Calculated properties

Crystal  Space group  Case  Theory  Density of states within about 0.2 eV of the Fermi level [states/eV per atom]
TiAl  P-6m2  (11-20) surface, 4.3 Å film  GGA-PBEsol  1.153